First-principles data

rhombohedral MoTa2W4 (R-3m) by r2SCAN → cell length a 4.507 Å, lattice parameter c 19.53 Å
Rb3LaCl6 (R-3), Ba substituting for La, 1 in 4 by r2SCAN → total spin moment per cell 1 μ_B, largest atomic spin magnetic moment 0.129 μ_B
Ti3Sb (Pm-3m), (111) surface, 9.5 Å film by rMS-RPBEl → workfunction 3.96 eV
Ta3Si5C8 (P3m1), N substituting for C (site 3 of 8), 12.5% N by HSE06 → density of electronic states g(E) within roughly 0.4 eV on either side of the Fermi level 0.234 states/eV per atom
Nb4MoSi3 (C2/c), Cr substituting for Mo, 1 in 4 by r2SCAN → cell length a 11.14 Å, b lattice parameter 9.955 Å, lattice parameter c 4.993 Å, mean dopant–neighbour distance over the 6 closest atoms 2.501 Å, relative change in mean atomic volume -0.915 %
tetragonal N3YZr2(001) (I4/mmm), film thickness 7.0 Å by HSE06 → density of electronic states g(E) within roughly 0.2 eV on either side of the Fermi level 0.201 states/eV per atom
scheelite EuO4V(001), film thickness 11.3 Å by r2SCAN → conduction band minimum below the vacuum level 7.03 eV
orthorhombic PS4Sb(110) (C2221), film thickness 5.4 Å by TASK → conduction band minimum below the vacuum level 3.09 eV
orthorhombic CdGa7Mg (Imm2) by HISS → density of electronic states g(E) within roughly 0.4 eV on either side of the Fermi level 0.310 states/eV per atom, energy of mixing ΔE_mix (reference states: MgCd8 and MgGa8, both in space group I4/mmm) 12.02 meV per atom
orthorhombic B2FeMn(010) (Amm2), film thickness 8.7 Å by HSE06 → computed band gap 0.00 eV
orthorhombic Al4As3Sb (Amm2), Sn_Sb center, on 1 of 4 sublattice sites by r2SCAN → cell length a 4.062 Å, b lattice parameter 16.40 Å, lattice parameter c 11.74 Å, mean dopant–neighbour distance over the 4 closest atoms 2.633 Å, relative change in mean atomic volume 0.111 %
rhombohedral S2Sc3 (R-3m) by optB86b-vdW → density of electronic states g(E) within roughly 0.2 eV on either side of the Fermi level 0.961 states/eV per atom
hexagonal Ga5RhZr3(10-10) (P-62m), film thickness 11.4 Å by HSE06 (remark: doubtful: it includes the strain energy of another functional's geometry) → surface energy γ 1.55 J/m^2
B1 NdP(001), film thickness 8.7 Å by BLYP+U (remark: doubtful: the run may have ended in a false, metastable or unconverged electronic or spin state) → net spin moment 1.59 Bohr magnetons per atom
tetragonal CuGa3Ir4 (I4/mmm) by r2SCAN → cell length a 4.249 Å, lattice parameter c 12.00 Å, calculated density 15.96 g/cm3, nearest-neighbor distance averaged over all atoms 2.576 Å, shortest interatomic distance 2.566 Å
CaPdIn (P31m), neutral Pd vacancy (next to 3 Ca and 6 In), 27-atom cell, from the pure elements by r2SCAN+SOC (remark: doubtful: it includes the strain energy of another functional's geometry) → E_f 1.65 eV
tetragonal Ag5Au3(100) (I-4m2), film thickness 4.1 Å by HISS → computed band gap 0.00 eV
Pd5Ag2 (C2/c), (100) surface, 12.3 Å film by LDA → workfunction 5.10 eV
tetragonal Pd4Si4Sr(101) (I4/m), film thickness 8.0 Å by PBEsol → surface energy γ 1.40 J/m^2
trigonal Mg4O8SiSn (P3m1), V_Mg^0 center (site 2 of 2), 42 atoms per supercell, pure elements as reference by MACE-MPA-0 (machine-learned potential) → E_f 7.56 eV
Ti2NbCN2 (I4mm), (110) surface, 10.7 Å film by r2SCAN → computed band gap 0.00 eV
orthorhombic MnNi6Pd5 (Pmm2) by MACE-MPA-0 (machine-learned potential) → formation energy per atom 0.04 eV atom⁻¹
orthorhombic AuBr2K3 (Immm) by PBEsol → arithmetic mean of the Voigt and Reuss shear moduli 7.15 GPa, E_VRH 18.39 GPa, νH 0.286, polycrystalline P-wave velocity 2.542 km/s, isotropic aggregate VS 1.393 km/s, Debye temperature (elastic) 140.6 K
tetragonal Al4PtRu3 (P4/mmm) by PBEsol → density of electronic states g(E) within roughly 0.4 eV on either side of the Fermi level 0.574 states/eV per atom
Ge2Ti, (0001)-cut slab, thickness ≈ 11 Å, Ta substituted for the outermost Ti by HSE06 → workfunction 4.24 eV
tetragonal IrPd8 (I4/mmm) by SevenNet-0 (machine-learned potential) → average volume per atom 15.4 Å³/atom
cubic Cs2H6NaSc (Fm-3m) by r2SCAN → formation energy per atom -0.39 eV atom⁻¹
trigonal Bi6Cu2GeSe14Si (P3) by MS-B86bl (remark: doubtful: it includes the strain energy of another functional's geometry) → energy of mixing ΔE_mix (reference states: Bi3CuSiSe7 and Bi3CuGeSe7, both in space group P63) 0.173 meV per atom
orthorhombic Al3GaInP5(100) (Imm2), film thickness 3.9 Å by HSE06 → surface energy γ 0.71 J/m^2
tetragonal Ru4ScSn3(100) (I4/mmm), film thickness 9.0 Å by PBEsol → surface energy γ 1.75 J/m^2
monoclinic IPtSr2 (P21/m) by r2SCAN → average volume per atom 33.0 Å³/atom
orthorhombic AgCu6(110) (Immm), film thickness 4.2 Å by PET-OMAD-S (machine-learned potential) → surface energy γ 1.48 J/m^2